Computed values

At the DFT (PBEsol) level, Y6P3TeSe2 (C2/m) (fixed Sc6P3TeSe2 cell) shows a lowest optical phonon at the zone centre (negative if imaginary) of 89.99 cm⁻¹.

According to hybrid DFT (HSE06), Ta2V2CN (P3m1) has a volume of 12.0 Å³/atom.

At the PET-OMAD-S (machine-learned potential) level, Ga4PAs2Sb (P-4m2) shows a shear modulus (Hill average) of 35.47 GPa, a Young's modulus (Hill average) of 89.46 GPa, an elastic constant C11 of 116.9 GPa, an elastic constant C12 of 25.29 GPa, an elastic constant C13 of 45.85 GPa and an elastic constant C33 of 93.88 GPa.

According to vdW-DF2, Ge2BiGaTe5 (Cm) (fixed Ge2BiSbTe5 cell) has a calculated band gap of 0.40 eV.